DFT results

## K16Mg15AlTe16SCl15 [#1]
r²SCAN+rVV10 results
magnetic moment: 0.00 μB/atom

## Hf5Si3 [#193], compare: mixture
DFT (PBEsol) results
GGA-PBEsol bandgap Eg: 0.00 eV

## CoPt2 [#12], (001) slab, slab: large
RPBE results
H adsorption energy (RPBE): -0.03 eV
ΔE_CO* (RPBE): -0.88 eV
RPBE adsorption energy of H relative to that of CO: 0.85 eV

## GeS2 [I-42d], Ga on Ge's site
derived from HSE06, and from the study of a defect (r²SCAN, against HSE06's band edges, with one trapped carrier's self-interaction removed) results
energy distance of the dopant acceptor level from the valence or conduction band edge, whichever is closer: 0.85 eV

## calcia (CaO) [#194]
r2SCAN meta-GGA results
static dielectric constant ε0 in the Fröhlich polaron model: 8.5
average energy of the polar LO modes: 68 meV

## Re2B3 [P-6m2]
r2SCAN meta-GGA results
formation enthalpy: -0.41 eV atom⁻¹

## Rb4La4Ta7ReO28 [#1]
r²SCANh results
V/N: 15.2 A^3/atom

## BaSrSF2 [#107]
HSE06 hybrid DFT results
theoretical Eg (direct): 4.38 eV